First-principles data

When tetragonal Rh2YP2 (space group P4/nmm, No. 129) is calculated with PET-OMat-S (machine-learned potential), the E_f is -1.10 eV atom⁻¹.

We ran optB88-vdW on tetragonal AuSi2 (space group I4/mmm, No. 139) (remark: doubtful: it includes the strain energy of another functional's geometry) and found that its E_f is 0.54 eV atom⁻¹.

We ran GAM on monoclinic CuAg2FrS2 (space group C2/m, No. 12) and found that its E_f is -0.40 eV atom⁻¹.

When orthorhombic AlTi5ZrSb2 (space group Amm2, No. 38) is calculated with DFT-LDA (remark: doubtful: it includes the strain energy of another functional's geometry), the E_f is -0.41 eV atom⁻¹.

We ran r2SCAN meta-GGA on orthorhombic AlCuRu (space group Imma, No. 74) and found that its E_f is -0.17 eV atom⁻¹.

We ran DFT (PBEsol) on Sc4CoNi3 (space group Pmm2) and found that its E_f is -0.42 eV atom⁻¹.

We ran optB86b-vdW on VGeO4 (space group I-4) (remark: doubtful: it includes the strain energy of another functional's geometry) and found that its E_f is -2.00 eV atom⁻¹.

We ran r2SCAN meta-GGA on monoclinic Zn2Ag2F7 (space group C2/m, No. 12) (remark: doubtful: it includes the strain energy of another functional's geometry) and found that its E_f is -1.89 eV atom⁻¹.